First-principles data

orthorhombic PtIr2V in #40 / r²SCAN / formation energy -0.50 eV/atom
hexagonal NiDy2As2 in #194 / r²SCAN / formation energy -1.43 eV/atom
tetragonal NOClF4 in #108 / r2SCAN+rVV10 / formation energy -0.67 eV/atom
Tl2ZnSnBr6 in R-3 / r2SCAN+rVV10 / formation energy -0.88 eV/atom
hexagonal SnTi4P2S in #187 / r²SCAN / formation energy -1.16 eV/atom
monoclinic Sn3In4 in #11 / r²SCAN / formation energy 0.06 eV/atom
Sc4Sn2CN in P-3m1 / r²SCAN / formation energy -1.10 eV/atom
tetragonal Ag4RuY5 in #123 / r²SCAN / formation energy -0.34 eV/atom
MgPdCuGe in F-43m / r²SCAN / formation energy -0.30 eV/atom
C12H12N2O16Yb2 in P-1 / r2SCAN+rVV10 / formation energy -1.12 eV/atom
tetragonal BiPd6Hf in #123 / r²SCAN / formation energy -0.55 eV/atom
orthorhombic AgCe3S6 in #36 / r²SCAN / formation energy -1.86 eV/atom
monoclinic AuRbPSeS2 in #12 / r2SCAN+rVV10 / formation energy -0.66 eV/atom
rhombohedral PtPd3Sc4 in #166 / r²SCAN / formation energy -1.02 eV/atom
tetragonal AlGa9Zn2 in #123 / r²SCAN / formation energy 0.15 eV/atom
monoclinic Al4Y4O11 in #6 / r²SCAN / formation energy -3.46 eV/atom
monoclinic ZnBiF5 in #14 / r²SCAN / formation energy -2.54 eV/atom
orthorhombic Al3Ni3Zr2Hf in #38 / r²SCAN / formation energy -0.68 eV/atom
HfZrTiNi2Pd2As4 in Pm / r²SCAN / formation energy -0.83 eV/atom
Rb2BaSrCl6 in P21/c / r2SCAN+rVV10 / formation energy -2.65 eV/atom
tetragonal Rh5Ca2GeSi2 in #127 / r²SCAN / formation energy -0.81 eV/atom
tetragonal Zn5Ag4Sc in #123 / r²SCAN / formation energy -0.10 eV/atom
cubic Pt2TiMg3 in #227 / r²SCAN / formation energy -0.78 eV/atom
Fr2NaAsBr6 in Fm-3m / r2SCAN+rVV10 / formation energy -1.39 eV/atom